First-principles data

Within LDA (VWN), monoclinic ZrSnSe4 in C2/m, monoclinic is found to have a theoretical Eg of 0.0 eV.

A (110) slab of CdGeAs2 (about 8 Å thick, orientation given in the ordered crystal's axes, with bismuth in place of the outermost arsenic) was studied in revPBE, where its theoretical Eg equals 0.4 eV.